ScAl5N6 in C2/m, (010) surface, 13.2 Å film by HSE06 → calculated minimum vertical band gap 2.052 eV